compound, space group, method, remark, enthalpy of mixing ΔH_mix from the P2 end members Zn2AsBr and Zn2PBr [meV atom⁻¹]
Zn6As2PBr3, P1, PBEsol, doubtful: the cell and its end members may not have kept one structure, -2.865